Computed values

La2Y3Ni2 in C2/m by r2SCAN → average partial charge on lanthanum by Bader partitioning 0.52 e, average partial charge on yttrium by Bader partitioning 1.05 e, average partial charge on nickel by Bader partitioning -2.10 e
tetragonal Ta4MnSi3 in I4/mcm, No. 140 by r2SCAN → average partial charge on tantalum by Bader partitioning 0.81 e, average partial charge on manganese by Bader partitioning 0.33 e, average partial charge on silicon by Bader partitioning -1.19 e